Computed values

With HSE06, we obtain for MoNiAg₂Al₆ in Amm2 (under uniaxial strain of -1% in the [100] direction) a density of electronic states g(E) within roughly 0.2 eV on either side of the Fermi level of 0.193 states/eV per atom, a ΔE vs. the undeformed cell of 0.751 meV/atom and an axial stress under uniaxial loading (tensile positive) of -1.456 GPa. Calculations on Pd5Ag2Te in I4mm (-2.4% uniaxial strain along [001]) with r2SCAN yield a density of electronic states g(E) within roughly 0.2 eV on either side of the Fermi level of 0.386 states/eV per atom, a ΔE vs. the undeformed cell of 2.357 meV/atom and an axial stress under uniaxial loading (tensile positive) of -2.007 GPa. With MS1, we obtain for B1-MoN in Fm-3m a density of electronic states g(E) within roughly 0.2 eV on either side of the Fermi level of 0.824 states/eV per atom, a mean carrier speed at the Fermi energy of 6.096 10⁵ m/s and an energy relative to the P63/mmc phase of 434.4 meV/atom. Calculations on Sr₂Mo₂CP₂ in C2/m (+2% equibiaxial strain in (100), other strain components zero) with MGGAC yield a density of electronic states g(E) within roughly 0.2 eV on either side of the Fermi level of 0.677 states/eV per atom. With HISS, we obtain for TiHfTaSe₆ in P3m1 a density of electronic states g(E) within roughly 0.2 eV on either side of the Fermi level of 0.261 states/eV per atom. Calculations on InPbTe₂ in P4/mmm with mBEEF yield a density of electronic states g(E) within roughly 0.2 eV on either side of the Fermi level of 0.384 states/eV per atom. With PBEsol+SOC, we obtain for MnNi₅Ga₂ in I4/mmm (remark: not the ground state) a density of electronic states g(E) within roughly 0.2 eV on either side of the Fermi level of 0.701 states/eV per atom, a maximum local spin moment of 3.392 Bohr magnetons and a largest single-atom μ_orb (magnitude) of 0.030 Bohr magnetons. Calculations on A15 Nb3Al in Pm-3n (at 1.5 GPa) with WC yield a density of electronic states g(E) within roughly 0.2 eV on either side of the Fermi level of 1.533 states/eV per atom. Calculations on Nb₃Mo₂Cu₂ in R3m with AM05 (remark: doubtful: the average over energy may be far from the value at the Fermi level itself, and can even change the other way) yield a density of electronic states g(E) within roughly 0.2 eV on either side of the Fermi level of 1.135 states/eV per atom. With HSE06, we obtain for Zr₃C₂ in P4/mbm (using the Zr₃B₂ cell parameters) a density of electronic states g(E) within roughly 0.2 eV on either side of the Fermi level of 0.585 states/eV per atom. Calculations on NiAs-type PtSn in P6₃/mmc (sheared by +3.6% between the [11-20] and [1-100] axes) with r2SCAN yield a density of electronic states g(E) within roughly 0.2 eV on either side of the Fermi level of 0.352 states/eV per atom, a mean carrier speed at the Fermi energy of 10.15 10⁵ m/s, a ΔE vs. the undeformed cell of 1.868 meV/atom and a shearing stress of 0.899 GPa. With LDA, we obtain for CoPtAgCu in Pmm2 (using the CoNiAgCu cell parameters) a density of electronic states g(E) within roughly 0.2 eV on either side of the Fermi level of 1.050 states/eV per atom, a mean carrier speed at the Fermi energy of 2.782 10⁵ m/s, a degree of spin polarisation around EF of -57.83 % and a maximum local spin moment of 1.299 Bohr magnetons. Calculations on TiNbPd₈ in P4/m (under 2 GPa) with optPBE-vdW yield a density of electronic states g(E) within roughly 0.2 eV on either side of the Fermi level of 0.883 states/eV per atom. With HSE06, we obtain for Rh₂CoPtAl₄ in R-3m (+2% equibiaxial strain in (0001), other strain components zero) a density of electronic states g(E) within roughly 0.2 eV on either side of the Fermi level of 0.156 states/eV per atom, a degree of spin polarisation around EF of 27.16 % and a maximum local spin moment of 1.715 Bohr magnetons. With r2SCAN, we obtain for Co₂Ir₃Al₄ in Pmmm (using the Co₂Cu₃Al₄ cell parameters) a density of electronic states g(E) within roughly 0.2 eV on either side of the Fermi level of 0.478 states/eV per atom, a degree of spin polarisation around EF of -49.43 % and a maximum local spin moment of 1.908 Bohr magnetons. With TPSS, we obtain for ScSbS in P4/nmm (+1.5% uniaxial strain along [001]) a density of electronic states g(E) within roughly 0.2 eV on either side of the Fermi level of 0.111 states/eV per atom. Calculations on RhPdNi₂Sn₂ in P4mm with BEEF-vdW yield a density of electronic states g(E) within roughly 0.2 eV on either side of the Fermi level of 0.488 states/eV per atom. Calculations on ScTaRuIn in P4mm (using the ScZrRuIn cell parameters) with SCAN yield a density of electronic states g(E) within roughly 0.2 eV on either side of the Fermi level of 1.010 states/eV per atom and a mean carrier speed at the Fermi energy of 2.172 10⁵ m/s. Calculations on VSiSe in P4/nmm (using the NbSiSe cell parameters) with LDA yield a density of electronic states g(E) within roughly 0.2 eV on either side of the Fermi level of 0.582 states/eV per atom. With r2SCAN, we obtain for CuHgGe2P3As in P1 a density of electronic states g(E) within roughly 0.2 eV on either side of the Fermi level of 0.462 states/eV per atom. With SCAN, we obtain for TiVCr₂N₄ in Pmm2 (under 4.5 GPa) a density of electronic states g(E) within roughly 0.2 eV on either side of the Fermi level of 0.416 states/eV per atom, a degree of spin polarisation around EF of 34.40 % and a maximum local spin moment of 2.693 Bohr magnetons. Calculations on Zr₄Co₄AlIn in C2/m with vdW-DF-cx yield a density of electronic states g(E) within roughly 0.2 eV on either side of the Fermi level of 0.941 states/eV per atom. With HSE06, we obtain for VNi2Te6 in C2/m a density of electronic states g(E) within roughly 0.2 eV on either side of the Fermi level of 0.191 states/eV per atom, a degree of spin polarisation around EF of 12.01 % and a maximum local spin moment of 2.051 Bohr magnetons. Calculations on Ti3In5 in Pmmm with r2SCAN yield a density of electronic states g(E) within roughly 0.2 eV on either side of the Fermi level of 0.526 states/eV per atom.